transition state of the gas-phase ligand metathesis of B(CH2CH3)2(CH3) with Zn(C2H5)2 yielding B(CH2CH3)3 and Zn(C2H5)(CH3), singlet pathway, elementary step 2 of 2 | ωB97X-D3(BJ) | Zn-C bond distance (bond that forms during the reaction): 2.03 Å | zinc-carbon bond order from Mayer analysis for the bond that the reaction forms: 0.79